Computed values

Within DFT (PBE), the Sr-V-In compound Sr3V4In (space group I4/mcm, no. 140) is found to have a lattice parameter along the a axis of 8.613 Å and a unit-cell edge length c of 12.71 Å.
the nickel cadmium aluminum carbide Ni6CdAlC2 (space group P4/mmm, no. 123) was studied in MACE-MPA-0 (machine-learned potential), where its shear modulus (VRH average) equals 62.72 GPa, its Young's modulus (Voigt–Reuss–Hill average) equals 168.5 GPa, its elastic stiffness constant C11 equals 300.1 GPa, its elastic stiffness constant C12 equals 117.6 GPa, its elastic stiffness constant C13 equals 125.0 GPa and its elastic stiffness constant C33 equals 279.1 GPa.
Mg2TiGeO6 (space group R3) was studied in DFT-LDA, where its lattice parameter along the a axis equals 4.973 Å, its unit-cell edge length c equals 13.61 Å, its mass per unit volume equals 4.531 g/cm3 and its average nearest-neighbour interatomic distance equals 1.889 Å.
Na2SnAs2 (space group Ibam) was studied in PET-MAD-S 1.6 (machine-learned potential), where its heat of formation equals -0.41 eV atom⁻¹.
the lithium strontium tantalum oxide LiSr3TaO6 (space group R-3c, no. 167) was studied in DFT (PBE), where its compression modulus equals 91 GPa.
the manganese titanium lead oxide MnTi2PbO6 (space group R3, no. 146) was studied in PET-OMat-S (machine-learned potential), where its volume per atom equals 12.1 Å³/atom.
Within PET-OMat-S (machine-learned potential), CuAu-I ordered InGaAs2 is found to have a shear modulus (VRH average) of 28.92 GPa, a Young's modulus (Voigt–Reuss–Hill average) of 73.15 GPa, an elastic stiffness constant C11 of 96.83 GPa, an elastic stiffness constant C12 of 20.14 GPa, an elastic stiffness constant C13 of 38.07 GPa and an elastic stiffness constant C33 of 79.62 GPa.
Within DFT (PBEsol), Sn3SiO8 (space group P2, no. 3) (on the lattice of Sn3GeO8) (remark: doubtful) is found to have an average ε∞ of 4.777 and a directionally averaged long-wavelength refractive index of 2.186.
Within MACE-MPA-0 (machine-learned potential), ScNbO4 (scandium niobate) (space group P2_1, no. 4) is found to have a softest optical mode frequency at q = 0 (negative if unstable) of 109.5 1/cm.
AlB3N4 (space group Pm, no. 6) (-2% uniaxial strain along [100]) was studied in GFN1-xTB (tight binding) (remark: doubtful), where its mh* (harmonic average over directions) equals 1.245 m₀.
Within DFT (PBE), CsCaF3 (cesium calcium fluoride) (space group Pm-3m, no. 221) (on the lattice of CsPbF3) is found to have an average electron effective mass of 0.48 m₀.
the yttrium scandium indium nitride YScInN3 (space group I4mm, no. 107) (+2% biaxial strain in the (100) plane, other dimensions held) was studied in HSE03, where its theoretical energy gap equals 1.50 eV.
Within DFT-LDA, the yttrium scandium nitride YSc6N7 (space group R-3m, no. 166) is found to have a D(E) averaged from about 0.4 eV below to about 0.4 eV above EF of 0.045 states/eV per atom.
Al2B2N3Sb (space group Amm2, no. 38) (at 4 GPa) was studied in r²SCAN+rVV10, where its theoretical energy gap equals 0.00 eV.
Within DFT (PBE), Pb4Sn3Te7 (space group C2/m) (+3% uniaxial strain along [100]) is found to have a volume per atom of 35.1 Å³/atom.
A 2D slab of Sn2SSe3 was studied in HSEsol (remark: doubtful), where its valence band maximum below the vacuum level equals 6.56 eV.